ReRuB4 [P-6m2]; r2SCAN; density of states within about 0.4 eV of the Fermi level 0.186 states/eV per atom
β-trigermanium tetranitride(0001) surface, slab thickness = 6.2 Å; PBE; electron affinity 4.93 eV